Calculated properties

1. rhombohedral barium titanate, substitutional Ni impurity at the Ba site (Ni_Ba): r²SCAN with HSE06 band edges (remark: less sure for a partly filled d or f shell; the host's gap is unsure; this method missed its lab check) (+2/+1) defect level above the top of the valence band 0.90 eV, (+2/+1) defect level below the bottom of the conduction band 3.06 eV, (+1/0) defect level above the top of the valence band 1.75 eV, (+1/0) defect level below the bottom of the conduction band 2.21 eV, (0/−1) defect level above the top of the valence band 3.06 eV, (0/−1) defect level below the bottom of the conduction band 0.90 eV
2. SiH2Cl2 adsorbed on Ni/Si-terminated NiSi(111) precovered with 6.9 Cl per nm², 1.16 nm² cell: RPBE//rev-vdW-DF2 (remark: the same calculation in rev-vdW-DF2 missed its lab check on clean surfaces) adsorbate binding energy (negative = attractive) 0.20 eV, weakening of adsorption relative to the clean surface (positive if weaker) 0.00 eV
3. single Cr adatom at a type-A step edge (square microfacet) of Au(111): transition-state theory on PBEsol with r²SCAN+rVV10's prefactor (remark: the same calculation in r2SCAN+rVV10 missed its lab check on barriers; the prefactor is assumed, and may be tenfold off) step-edge exchange rate per path for adatom descent at 25 °C 2.6e+09 s⁻¹, step-edge exchange rate per path for adatom descent at 100 °C 8.9e+09 s⁻¹, step-edge exchange rate per path for adatom descent at 250 °C 3.6e+10 s⁻¹
4. alpha-quartz silica, B-Ge pair (B_Si–Ge_Si), total spin moment of 1 μB in the -2 charge state and 0 μB in the -3 charge state, with a metastable structure in the -2 charge state: HISS (remark: it has rearranged away from the named sites; one charge is never the lowest (negative U); the pair isn't bound at some charges; an unsure charge correction; such barriers missed their lab check, and real ones can be far lower) classical e⁻ capture barrier (CCD curve crossing, q_initial = -2) 0.26 eV, non-radiative electron-capture barrier by Marcus theory, starting from charge state -2 0.32 eV
5. HfF3-NHHf(OH)3 cluster (model of an oxidised hafnium nitride surface) at the second transition state of aqueous Hf-N cleavage by HF, 3 further explicit waters, etchant at 1 mol/L, a path on which the metal first binds the new group; at this point: Hf-N breaks: ωB97M-V/SMD//B3LYP-D4 Hf-N WBO (bond to leaving group) 0.05, IAO atomic charge at the Hf centre 1.95 e, IAO charge q(N) of the leaving atom -0.97 e
6. Ni-doped Σ7(111) twist grain boundary in fcc Cu, 1 solute atom per 1.16 nm²: DFT (r2SCAN) (remark: only its sign was checked against measurements) Rice-Wang ΔW_sep per solute, most favorable free-surface site on either side of the fracture (< 0 embrittling) 0.01 eV, change in work of separation per area, solute in the most favourable surface site on either side of the fracture 0.00 J/m2
7. MgO(100) slab, bare before O was replaced by 2 F at 5.7 per nm², recoil ejection of MgF from the surface, E_kick = 16.85 eV away from the surface along its normal, on MgF as a whole incl. bridging ligands, single run, 1 Mg-O, 3 Mg-F and 2 F-Mg anchoring bonds, Mg 0.16 Å below the topmost atom, 1.41 nm² cell, 0 K: r²SCAN molecular dynamics surface-normal KE of MgF at 50.87 fs 5.80 eV, surface-normal KE of MgF at 61.46 fs 4.48 eV, surface-normal KE of MgF at 73.65 fs 3.21 eV, surface-normal KE of MgF at 89.45 fs 2.00 eV, surface-normal KE of MgF at 108.72 fs 1.20 eV, surface-normal KE of MgF at 131.62 fs 0.85 eV
8. restructured amorphous Si3N4 with fluorine and NH, one impact of a neutral 50 eV Ar atom, incident at 55° from the normal, on a line that passes 0.90 Å from H 0.7 Å above the top and 0.89 Å from N at the top, slab at 0 K: r²SCAN molecular dynamics (remark: one trajectory, not a mean; a learned potential made the glass) Ar projectile depth at deepest penetration (from the topmost host atom, positive downward) 1.03 Å, closest approach d_min of the incident particle to any F atom 2.10 Å, closest approach d_min of the incident particle to any H atom 1.58 Å, closest approach d_min of the incident particle to any N atom 1.61 Å, closest approach d_min of the incident particle to any Si atom 1.86 Å, peak recoil kinetic energy of any single Si atom in the slab 2.70 eV
9. monoclinic ZrO2 [P21/c], Cl on O's site next to interstitial F, charge +1, spin 1/2, on the O site with 3 Zr at a mean 2.09 Å, about C1 symmetry, nucleus: Zr with 7 O at 2.06 to 2.26 Å, 2.26 Å from the atom with the most spin: PBEsol on HSE06 geometries (remark: this charge is never the stable one; the isotropic part lacks core polarization) ⁹¹Zr dipolar hyperfine term T (A∥ = a_iso + 2T) 0.31 MHz
10. rhombohedral LaAlO3 [R-3c], Ca on Al's site: hybrid DFT (HSE06) (remark: a charge may not be stable; not checked against measurements) spectral width of the emission at T = 300 K (e⁻ capture, initial q = 0) 0.78 eV
11. amorphous ternary oxide containing indium and gallium in a mole ratio of 1 to 1, O atom (neighbours Ga at 1.87 Å (which has 4 O), Ga at 1.97 Å (4 O), In at 2.29 Å (5 O), In at 2.54 Å (6 O); 3.96 Å from the defect) at an O vacancy holding one H (charge 0; as H on metal; the missing O was bonded to 3 In and 1 Ga; nearest metals Ga at 1.7 Å, In at 2.2 Å, In at 2.7 Å, In at 2.8 Å and Ga at 3.5 Å): HSE06 on r²SCAN geometries (remark: a learned potential made the glass; this form is never the stable one in HSE06) Ns↑ − Ns↓ in the atom's PAW sphere 0.009 electrons, p-electron spin moment of the atom within its PAW sphere 0.063 electrons
12. Ir(acac)(CO)2* → Ir(CO)2* + acac* on Ir(211) with 7.7 CO nm⁻² preadsorbed, 1.82 nm² cell, acac: acetylacetonate: harmonic transition-state theory on RPBE//rev-vdW-DF2 (remark: may be too fast, as any rise to the separated fragments isn't counted) log10 of the probability of reaction per impinging gas molecule at 300 °C, provided the layer does not block it -24.9
13. an N dangling bond (backed by three Ga) with added H near the interface of HfO2 on GaN(0001), 1.3 Å into the GaN from interface 2, the N face, (000-1), of GaN against HfO2: DFT (r2SCAN) (remark: one site in one model; shallow levels aren't counted; a lower structure may be missing) sole stable charge state within the GaN band gap 0.00 e
14. 4-atom Ru cluster on hydroxylated monoclinic HfO2(-111), with 2.3 terminal OH and 2.3 bridging OH per nm², unreacted adsorbed state: r²SCAN+rVV10 (remark: this method missed its lab check; rests on an intact structure that is metastable against reacting with the surface) E_upright/heaped − E_flat 0.07 eV
15. an extra Pt atom in amorphous Ru72B28, relaxed from the largest voids, mean over sites: PBEsol on r²SCAN geometries (remark: not checked against measurements; a learned potential made the glass) solution energy with respect to elemental bulk Pt 0.81 eV
16. interstitial N atom in the vicinity of the SiO2/Si3N4 interface, 1.2 Å from interface 1 in a-SiO2, bonded to 1 N for q = +3 and to 3 Si for q = -3, EF at the VBM of a-Si3N4, relative to N2 molecules: DFT (r2SCAN) (remark: one site in one model; its rebonding leaves an atom further out short of a bond; not converged with the cell's size; not checked against measurements) ΔEf, charge state +2 2.92 eV
17. shorted capacitor of tetragonal (P4mm) BaTiO3 (001) between Ru(0001) electrodes, 11 cation planes thick, ending in BaO, hcp Ru strained to fit the film, single domain: PBEsol with a finer k-mesh on r²SCAN+rVV10 geometries (remark: the same calculation in r2SCAN+rVV10 missed its lab check; an interface reacted; includes any change in the interface's bonding) ΔΦB for electrons (P away from electrode − P toward electrode) -0.14 eV
18. orthorhombic (Pca2_1) Hf0.5Zr0.5O2(001) ferroelectric capacitor with W(110) electrodes at zero bias, 8 cation planes thick, ordered alloy, bcc W strained to fit the film, single domain, polarization counted from cubic fluorite, with Sn in place of all the outermost cations at its top interface, polarized away from the top interface, at the interface that the polarization points toward: r²SCAN+rVV10 (remark: not checked against measurements; an interface reacted) areal number density of film Hf to electrode W contacts 13.9 per nm², minimum d(Hf–W) across the interface (film Hf, electrode W) 2.87 Å, average length of interfacial contacts between Hf atoms of the film and W atoms of the electrode 3.26 Å
19. SiO2 on Si(001) (model 2), Si dangling bond (backed by three Si, a model of the Pb1 centre) near the interface, 1.1 Å into the Si from interface 2, total charge 0, reaction: Si• + HF → Si-F + H: DFT (r2SCAN) (remark: one path at one site in one model; the released atom ends up bonded, not free; an end point may not be fully relaxed; not checked against measurements) energy of the initial state with respect to the neutral dangling bond plus free HF -0.16 eV, TS energy referenced to the separated reactants, neutral dangling bond and gas-phase HF 1.13 eV
20. amorphous ternary oxide containing indium and zinc in a mole ratio of 5 to 1, O atom (bonded to 2 In and 2 Zn; 2.82 Å from the defect) at an O vacancy (charge 0; the missing O was bonded to 3 In and 1 Zn; nearest metals In at 2.1 Å, Zn at 2.1 Å, In at 2.1 Å, In at 2.4 Å and In at 3.8 Å): DFT (r2SCAN) (remark: such values missed their lab check; a learned potential made the glass; it may ionize in a larger cell) ¹⁷O quadrupole coupling C_Q (eQV_zz/h) 3.80 MHz, EFG asymmetry parameter η 0.56
21. hexagonal La2O3 [P-3m1], C on O's site, net spin 0 μB at charge +4 and 1 μB at charge +3, in a metastable form at charge +3: DD-r²SCAN + one-dimensional multiphonon theory with HSE06 coupling (remark: it has rearranged away from the named sites; one charge is never the lowest (negative U); from an extrapolated curve; depends on where the coupling is taken; such values missed their lab check badly, and real capture can be far faster) direct multiphonon electron capture cross-section at 300 K, charge state +4 6e-17 cm²
22. (0001)-oriented wurtzite AlN between shorted (111)-oriented niobium electrodes, single-domain slab with 8 cation planes, bcc niobium strained to fit it, atomically abrupt interfaces: TASK on r²SCAN+rVV10 geometries (remark: the same calculation in HSE06 missed its lab check; an electrode reconstructed) Φn (P pointing away from the interface) 3.21 eV, φBn at the interface where P points from the film into the electrode 3.49 eV, hole barrier height for polarization directed away from the interface 2.80 eV, Φp (P pointing toward the interface) 2.53 eV
23. a-SiO2 (1 OH per 6 Si, Si36O75H6 supercell), reaction Si-O + H2S → Si-SH + H-O of one molecule with one Si-O bond, pre-reaction complex at one 1.61 Å bond chosen for a low-energy transition state, attacked Si bonded to 4 O, leaving O bonded to 2 Si, Si–O–Si angle 140°: r²SCAN+rVV10 (remark: the glass is a bond-switching model) Bader effective charge of the Si being attacked 3.27 e, net Bader charge on the departing O -1.63 e, atoms-in-molecules (AIM) net charge of the molecule's sulfur 0.05 e, net Bader charge on the transferring H 0.00 e
24. Zr on Ta's site in amorphous Cu50Ta50, mean over sites: PBEsol on r²SCAN geometries (remark: not checked against measurements; a learned potential made the glass; only 2 sites gave a value) formation energy of the substitutional atom, bulk Zr and Ta references -0.04 eV